Computed values

body-centered cubic gold(311) surface, d<sub>slab</sub> = 9.3 Å / HSE06 hybrid DFT / work function: 5.15 eV; vs experiment: Au (Fm-3m): work function 5.1 eV (approximate)
AuCu5 [P-62m], (10-10) surface, 7.8 Å film / r2SCAN meta-GGA / work function: 4.41 eV
Au5Sn [R32], (10-10) surface, 8.8 Å film / HSE06 hybrid DFT / work function: 4.78 eV
Co<sub>2</sub>NiSi<sub>3</sub>, (11-20) surface slab, ~8 Å slab cut parallel to {110} of the cubic parent structure, with Mn occupying the outermost Co sites / DFT-LDA / work function: 5.01 eV
BaPt<sub>2</sub>AsSb(010) surface [P2<sub>1</sub>/m, #11], d<sub>slab</sub> = 9.3 Å / DFT (PBEsol) (remark: doubtful: the cells may differ in a second way, such as a distortion that only some of them made, so their differences needn't come from the stated change) / work function: 3.81 eV
Zr2CoGa3, (10-10) film, about 9 Å thick (on the ordered crystal's own axes), with Al for the outermost Ga / HSE06 hybrid DFT / work function: 3.76 eV
Pd<sub>3</sub>AuBi<sub>6</sub>Sb<sub>2</sub>(0001) surface [R-3, #148], d<sub>slab</sub> = 7.9 Å / DFT (PBEsol) (remark: doubtful: the cells may differ in a second way, such as a distortion that only some of them made, so their differences needn't come from the stated change) / work function: 4.15 eV
Sc<sub>2</sub>Pd<sub>2</sub>Sn(100) surface [P4/mbm, #127], d<sub>slab</sub> = 11.2 Å / r2SCAN meta-GGA / work function: 3.37 eV
Nb<sub>2</sub>Mo<sub>3</sub>S<sub>7</sub>Se<sub>3</sub> [Cm, #8], nanosheet, thickness of 2 layers / r2SCAN+D3(BJ) (remark: doubtful) / work function: 5.94 eV
CaY2Ru [P4/mmm], (110) surface, 7.2 Å film / DFT (PBEsol) / work function: 3.22 eV
TiWCu [P4/nmm], (100) surface, 4.7 Å film / r2SCAN+D3(BJ) / work function: 3.84 eV
SrZn<sub>2</sub>Al<sub>5</sub>(010) surface [Immm, #71], d<sub>slab</sub> = 14.6 Å / r2SCAN+SOC / work function: 4.00 eV
Hf<sub>4</sub>MnRh<sub>3</sub>(110) surface [P4/mmm, #123], d<sub>slab</sub> = 9.1 Å / r2SCAN meta-GGA / work function: 4.17 eV
CrPd<sub>8</sub>(100) surface [I4/mmm, #139], d<sub>slab</sub> = 8.2 Å / HSE06 hybrid DFT (remark: not the ground state; doubtful) / work function: 4.52 eV
V<sub>3</sub>B<sub>3</sub>C(001) surface [Cmcm, #63], d<sub>slab</sub> = 7.4 Å / optB88-vdW / work function: 4.83 eV
TiNbAlN(11-20) surface [P-6m2, #187], d<sub>slab</sub> = 6.0 Å / DFT (PBEsol) / work function: 3.53 eV